Simulation summary

When SbSn (P-6m2, No. 187) is calculated with DFT-PBEsol, the density of states within about 0.2 eV of the Fermi level is 0.534 states/eV per atom. We ran DFT-PBEsol on MnFeCoNi5 (Pmm2) (+2.4% biaxial strain in the (001) plane) and found that its density of states within about 0.2 eV of the Fermi level is 0.821 states/eV per atom, its spin polarisation near the Fermi level is -16.96 %, its largest spin moment on one atom is 3.136 μB, its energy relative to the unstrained cell is 9.330 meV/atom and its mean in-plane stress, positive in tension is 5.375 GPa.